1. subsurface H_i in W(110), H coverage of 1.8 atoms/nm², most favorable site at most 2.15 Å beneath the surface: BEEF-vdW on rescaled rev-vdW-DF2 geometries (remark: the same calculation in rev-vdW-DF2 missed its lab check on pure metals) absorption energy (H taken from gaseous ½ H2, negative if exothermic) 1.17 eV, energy relative to H on the surface 1.77 eV
2. P at a subsurface interstitial site of the Al/Ir-terminated IrAl(110) surface, P in its lowest-energy position at 2.15–4.3 Å depth, 2.0 atoms nm⁻²: rev-vdW-DF2 (remark: this method missed its lab check on pure metals; a whole plane shifted sideways, so it may depend on the slab's size; metastable, as a structure with a displaced host atom lies lower) absorption energy (P taken from gaseous PH3 minus 3/2 H2, negative if exothermic) 4.86 eV, energy relative to P on the surface 5.97 eV
3. interstitial oxygen just below the silicon-terminated (112) surface of tetragonal MoSi2, O coverage of 1.2 atoms/nm², most favorable site at most 2.15 Å beneath the surface: RPBE on rescaled rev-vdW-DF2 geometries (remark: the same calculation in rev-vdW-DF2 missed its lab check on pure metals) absorption energy (O taken from gaseous H2O minus H2, negative if exothermic) 2.22 eV, energy relative to O on the surface 2.79 eV
4. H at a subsurface interstitial site of the Al/Ni-terminated NiAl(110) surface, H in its lowest-energy position at 2.15–4.3 Å depth, 1.4 atoms nm⁻²: RPBE on rescaled rev-vdW-DF2 geometries (remark: the same calculation in rev-vdW-DF2 missed its lab check on pure metals) absorption energy (H taken from gaseous ½ H2, negative if exothermic) 0.89 eV, energy relative to H on the surface 1.10 eV
5. subsurface N_i in Ir(111), N coverage of 1.7 atoms/nm², most favorable site at most 2.15 Å beneath the surface: RPBE on rescaled rev-vdW-DF2 geometries (remark: the same calculation in rev-vdW-DF2 missed its lab check on pure metals) absorption energy (N taken from gaseous NH3 minus 3/2 H2, negative if exothermic) 2.90 eV, energy relative to N on the surface 2.00 eV
6. subsurface interstitial F under the Si-terminated TaSi2(10-12) surface, 1.0 F atoms/nm², most stable site 2.15 to 4.3 Å deep: rev-vdW-DF2 (remark: this method missed its lab check on pure metals; a host atom moved far off its site) absorption energy (F taken from gaseous HF minus ½ H2, negative if exothermic) 2.44 eV, energy relative to F on the surface 3.64 eV
7. interstitial carbon just below the aluminum-terminated (100) surface of RuAl, C in its lowest-energy position at 2.15–4.3 Å depth, 1.4 atoms nm⁻²: rev-vdW-DF2 (remark: this method missed its lab check on pure metals) absorption energy (C taken from gaseous CH4 minus 2 H2, negative if exothermic) 2.30 eV, energy relative to C on the surface -0.14 eV
8. subsurface B_i in Rh(111), B coverage of 1.8 atoms/nm², most favorable site at most 2.15 Å beneath the surface: RPBE on rescaled rev-vdW-DF2 geometries (remark: the same calculation in rev-vdW-DF2 missed its lab check on pure metals) absorption energy (B taken from gaseous BH3 minus 3/2 H2, negative if exothermic) -1.43 eV, energy relative to B on the surface -0.38 eV
9. subsurface interstitial C under the Al/Sc-terminated Al3Sc(111) surface, 1.1 C atoms/nm², most stable site up to 2.15 Å deep: r2SCAN+rVV10 on rescaled rev-vdW-DF2 geometries (remark: the same calculation in rev-vdW-DF2 missed its lab check on pure metals) absorption energy (C taken from gaseous CH4 minus 2 H2, negative if exothermic) 1.55 eV, energy relative to C on the surface -0.39 eV
10. subsurface interstitial F under the Si-terminated Mo3Si(110) surface, 1.5 F atoms/nm², most stable site up to 2.15 Å deep: rev-vdW-DF2 (remark: this method missed its lab check on pure metals) absorption energy (F taken from gaseous HF minus ½ H2, negative if exothermic) 4.06 eV, energy relative to F on the surface 5.22 eV
11. subsurface interstitial H under the Nb(110) surface, 1.6 H atoms/nm², most stable site up to 2.15 Å deep: BEEF-vdW on rescaled rev-vdW-DF2 geometries (remark: the same calculation in rev-vdW-DF2 missed its lab check on pure metals) absorption energy (H taken from gaseous ½ H2, negative if exothermic) -0.06 eV, energy relative to H on the surface 0.73 eV
12. subsurface interstitial H under the Cu(100) surface, 1.7 H atoms/nm², most stable site up to 2.15 Å deep: r2SCAN+rVV10 on rescaled rev-vdW-DF2 geometries (remark: the same calculation in rev-vdW-DF2 missed its lab check on pure metals) absorption energy (H taken from gaseous ½ H2, negative if exothermic) 0.57 eV, energy relative to H on the surface 0.82 eV